DFT results

NH$_2$ on O-terminated TiN(111), with 1 ML O in the next-layer N sites and 1/3 of the O atoms capped by H, coverage 1.08 × 10¹⁴ cm⁻², molecular state | rev-vdW-DF2 (remark: an idealized termination; at best metastable, as a reacted form is lower in r2SCAN+rVV10; a bond of the surface opens) | shortest N(adsorbate)-Ti(surface) bond length: 1.90 Å
α-cristobalite SiO$_2$(101) slab with single (Q3) silanols at a coverage of 4.9 nm⁻², Al atom (in C3H7AlO; bonded to O, and to 2 O of the surface) of the adsorbed product of the step O-AlMe(OiPr)* + H → O-Al(OiPr)* + CH4 (earlier: AlMe2(OiPr) monomer binds at O-H and loses Me as CH4), coverage 0.61 × 10¹⁴ cm⁻² | HSE06 ΔSCF on r²SCAN+rVV10 geometries (remark: its lab check passed, but had no case like this; its calibration, in a metal, may not carry over; the product may have lower forms) | Al 2p3/2 XPS binding energy referred to the vacuum level of the surface before adsorption and calibrated to a single measured peak: 80.03 eV
the reaction Co(CH2CHCH2)(CO)3(g) + 2 SiH3N(CH3)2(g) → CoSi2(s) + 2 CH3NCH2(g) + 3/2 C2H2(g) + 3 CO(g) + 5 H2(g) | rev-vdW-DF2 (remark: this method missed its lab check, putting depositions too far uphill) | reaction energy without zero-point or thermal corrections: 7.14 eV | reaction free energy at 200 °C with each gas at 1 bar: 0.88 eV | reaction free energy at 300 °C with each gas at 1 bar: -0.22 eV | reaction free energy at 400 °C with each gas at 1 bar: -1.33 eV
a-InGaZnO (In:Ga:Zn = 1:1:4) with one O atom replaced by F, +1 charge state, F as fluoride coordinated to one Ga (1.93 Å) and two Zn (2.04, 2.27 Å) | DFT (r2SCAN) (remark: a learned potential made the glass) | harmonic wavenumber of the highest localised defect vibration (host immobilised): 388 1/cm | Bader charge q$_{Bader}$ of that F: -0.79 e
Ru(CO)$_3$ adsorbed on O-precovered Ru(0001) with 12.6 O atoms per nm², A = 1.59 nm² | RPBE//rev-vdW-DF2 (remark: the same calculation in rev-vdW-DF2 missed its lab check on clean surfaces; the clean surface's cell may differ in width; it binds differently on the clean surface) | change in adsorption energy relative to the clean surface (positive = weaker binding): 1.39 eV
reaction NiCp2* → Ni(Cp)* + (Cp)* on Ni-terminated δ-Ni2Si(100) (axes b < a < c) | optB88-vdW//rev-vdW-DF2 (remark: this method puts whole depositions too far uphill) | surface reaction energy ΔE, each adsorbate in its own cell: -2.37 eV
the 180° domain wall on (100) in tetragonal BaTiO3, at -2% biaxial strain across the polar axis | r²SCAN+rVV10 (remark: this method missed its lab check) | tanh-profile domain wall width, 2ξ: 2.2 Å
RuSi [Pm-3m], Ge on Ru's site | DFT (PBEsol) (remark: not checked against measurements) | E$_f$ − E$_f$,min for Ge sites, Ru-rich limit bounded by zero native defect formation energy: 4.10 eV | E$_f$ − E$_f$,min for Ge sites, Si-rich limit bounded by zero native defect formation energy: 0.99 eV | relative formation energy of Ge (most stable site = 0) at chemical potentials midway between the two limits: 2.55 eV